First-principles data

At the DFT-HSE06 level, the (11-20) surface plane of hexagonal GaNi2Y (P63/mmc) (10.2 Å thick film) shows a theoretical bandgap energy of 0.0 eV.
At the DFT-PBEsol level, monoclinic AlB2P2As (C2) shows a theoretical bandgap energy of 0.4 eV.
At the DFT (LDA) level, the (010) surface plane of monoclinic HgSbTeI (Cm) (6.4 Å thick film) shows a theoretical bandgap energy of 0.9 eV.
According to DFT-PBEsol, orthorhombic WSrO4 (Cmc21) has a theoretical bandgap energy of 2.3 eV.
At the DFT-HSE06 level, orthorhombic SnNaBr3 (Cmc21) shows a theoretical bandgap energy of 3.0 eV.
At the DFT-PBEsol level, orthorhombic Ga8Ag6Pd2Sr3Ba (Fmm2) shows a theoretical bandgap energy of 0.0 eV.
At the sX-LDA level, monoclinic PtSnO4 (C2/m) shows a theoretical bandgap energy of 3.8 eV.
According to DFT-HSE06, monoclinic PtBrCl2 (C2/c) has a theoretical bandgap energy of 1.9 eV.
At the DFT-HSE06 level, the (110) surface plane of C49 HfGe2 (11.0 Å thick film) shows a theoretical bandgap energy of 0.0 eV. Measurements on bulk HfGe2 (Cmcm) find a band gap of 0 eV (a metal, no gap).
At the HSE06+D3(BJ) level, a 2D slab of rhombohedral In2Zn2S5 (R3m) (layer count 2) shows a theoretical bandgap energy of 0.0 eV. When bulk In2Zn2S5 (IIIa, R3m) is measured, the band gap is 2.65 eV (77 K, direct, E perpendicular to c, reflection).
At the DFT-HSE06 level, the (100) surface of YNi2Al2 (I4/mmm) (4.0 Å film) shows a theoretical bandgap energy of 0.0 eV.
At the DFT-r2SCAN level, the (100) surface plane of tetragonal Pd5Fe4 (I4/mmm) (8.0 Å thick film) shows a theoretical bandgap energy of 0.0 eV.
According to DFT-HSE06, a slab model of the (10-10) surface of Au6Ca2Sb (thickness t ≈ 11 Å (ordered-cell indices)) has a theoretical bandgap energy of 0.0 eV.
At the mBEEF level, orthorhombic AlCu2Rh2NbTi2 (Pmm2) shows a theoretical bandgap energy of 0.0 eV.
At the DFT-PBEsol level, Ca4Mg3 (I4/mmm) shows a theoretical bandgap energy of 0.0 eV.
At the DFT-HSE06 level, the (100) surface plane of tetragonal MoAl2O6 (P42/mnm) (4.5 Å thick film) shows a theoretical bandgap energy of 3.3 eV.